## AuAg3S2(010) in Ibam, 19.0 Å thick
r²SCAN+D3(BJ)-ATM results
specific surface energy: 0.43 J/m^2

## LaAu4 in I4/mmm, (001) surface, 9.7 Å film
r²SCAN+SOC results
specific surface energy: 0.86 J/m^2

## UHg2 in P6/mmm, (10-11) surface, 9.8 Å film
rVV10 results
remark: doubtful: it includes the strain energy of another functional's geometry
specific surface energy: 1.14 J/m^2

## BaPo(110) in Fm-3m, 7.5 Å thick
DFT (PBEsol) results
specific surface energy: 0.56 J/m^2

## Cu2BaSi(100) in Pmmn, 12.5 Å thick
MACE-MPA-0 (machine-learned potential) results
specific surface energy: 0.79 J/m^2

## Ga2Ca3Ge2(010) in Immm, 8.9 Å thick
MACE-MPA-0 (machine-learned potential) results
specific surface energy: 0.80 J/m^2

## AlTi(10-11) in R-3m, 10.0 Å thick
DFT (PBEsol) results
specific surface energy: 1.60 J/m^2

## CaAgSb in Pnma, (010) surface, 6.8 Å film
HSE12 results
remark: doubtful: it includes the strain energy of another functional's geometry
specific surface energy: 0.76 J/m^2

## C14 Cr2Nb(10-10), 4.2 Å thick
SevenNet-0 (machine-learned potential) results
specific surface energy: 2.89 J/m^2

## CsO3Cl in R3m, (11-20) surface, 6.3 Å film
r²SCAN+rVV10 results
remark: doubtful: it includes the strain energy of another functional's geometry
specific surface energy: 0.26 J/m^2

## half-Heusler PdMgSb(110) in F-43m, 19.9 Å thick
DFT (r2SCAN) results
specific surface energy: 0.95 J/m^2

## Sc5Ir4In in P4/mmm, (110) surface, 4.4 Å film
DFT (r2SCAN) results
specific surface energy: 1.57 J/m^2

## La4N2O3(010) in C2/m, 3.7 Å thick
SevenNet-0+D3(BJ) (machine-learned potential) results
specific surface energy: 0.91 J/m^2

## BaSbAs(010) in P2_1/m, 6.4 Å thick
DFT (PBEsol) results
specific surface energy: 0.65 J/m^2

## Rh8Ti(110) in I4/mmm, 17.1 Å thick
N12 results
remark: doubtful: it includes the strain energy of another functional's geometry
specific surface energy: 2.39 J/m^2

## FeTlBr3(001) in Pnma, 15.1 Å thick
optPBE-vdW results
remark: doubtful: it includes the strain energy of another functional's geometry
specific surface energy: 0.24 J/m^2

## Zn5Pd4Zr(110) in P4/mmm, 6.5 Å thick
DFT (PBEsol) results
specific surface energy: 1.46 J/m^2

## Al2GaB2N5(010) in Imm2, 7.1 Å thick
DFT (PBEsol) results
specific surface energy: 2.92 J/m^2

## HgCd2O3(010) in Imm2, 16.2 Å thick
DFT (r2SCAN) results
specific surface energy: 0.87 J/m^2

## HfTiNb2Ge2 in I4mm, (100) surface, 7.6 Å film
PET-OMat-S (machine-learned potential) results
specific surface energy: 2.01 J/m^2

## GaNi2Ca(10-10) in P6_3/mmc, 10.6 Å thick
vdW-DF-cx results
remark: doubtful: it includes the strain energy of another functional's geometry
specific surface energy: 1.78 J/m^2

## InTl4Br5(110) in I4/m, 14.6 Å thick
DFT (r2SCAN) results
specific surface energy: 0.12 J/m^2

## Au2Zn3 in P-3m1, (10-10) surface, 11.1 Å film
r²SCAN+D3(BJ) results
specific surface energy: 1.49 J/m^2

## TiPt5 in Cmmm, (100) surface, 5.8 Å film
AM05 results
remark: doubtful: it includes the strain energy of another functional's geometry
specific surface energy: 2.60 J/m^2